DFT results

Crystal & Symmetry & Functional & Heat of formation [eV/atom] \\
\hline
Pb4CGe3 & P3m1, #156 & PET-OMAD-S (machine-learned potential) & 0.6 \\
AgNiTe2 & R-3m & r2SCAN+rVV10 & -0.1 \\